| Crystal | Case | Method | Result |
|---|---|---|---|
| the product complex of the gas-phase protolysis Si(OCH3)2(OH)2 + H2O → Si(OCH3)(OH)3 + CH3OH | singlet | ωB97X-D3(BJ) | d(H–O) for the bond formed by the reaction 0.97 Å; bond order (Mayer) of the H–O bond formed on going from reactants to products 0.95 |
| transition state of the gas-phase protolysis MoO2(acac)2 + N2H4 → MoO2(NH2NH)(acac) + Hacac | singlet path; Hacac: acetylacetone (enol), acac: acetylacetonate | ωB97X-D3(BJ) | forming H–O bond length 1.03 Å; Mayer's bond order for the nascent hydrogen-oxygen bond 0.81 |